First-principles data

| crystal | functional | remark | binding energy of the free neutral atom to the sheet (positive if bound) [eV] |
|---|---|---|---|
| an adatom of Ni on free-standing monolayer 2H-WSe2 | rev-vdW-DF2 | not checked against measurements | 2.79 |
| interstitial palladium within the layer of free-standing single-layer 2H-MoS2 | hybrid DFT (HSE06) | the same atoms are lower as another defect; not checked against measurements | -3.87 |
| W adatom on freestanding monolayer 2H-WS2 under 2% biaxial tensile strain | hybrid DFT (HSE06) | the same atoms are lower as another defect; not checked against measurements | 1.59 |
| an adatom of Li on free-standing monolayer 2H-MoSe2 | rev-vdW-DF2 | depends on the cell's size; not checked against measurements | 1.49 |
| Li adatom on free-standing monolayer 2H-MoTe2 | hybrid DFT (HSE06) | not checked against measurements | 1.51 |
| carbon ad-atom on a free-standing single sheet of hexagonal BN | r2SCAN+rVV10 | not checked against measurements | 1.08 |